Simulation summary

CrRh₃ (space group P6̄m2), (112̄0) surface, 5.3 Å thick film
functional: hybrid DFT (HSE06)
density of electronic states g(E) within roughly 0.2 eV on either side of the Fermi level: 0.843 states/eV per atom

Hf₃Fe₂In (space group P4/mmm), (110) surface, 12.9 Å thick film
functional: DFT-PBEsol
density of electronic states g(E) within roughly 0.2 eV on either side of the Fermi level: 0.764 states/eV per atom

La₂NiCuO₆ (space group R3̄), (112̄0) surface, 10.9 Å thick film
functional: DFT (LDA)
density of electronic states g(E) within roughly 0.2 eV on either side of the Fermi level: 0.384 states/eV per atom

MoRuNi, thin (010)-oriented layer, about 8 Å thick, orientation given in the ordered crystal's axes, with copper in place of the outermost nickel
functional: DFT-PBEsol
density of electronic states g(E) within roughly 0.2 eV on either side of the Fermi level: 0.783 states/eV per atom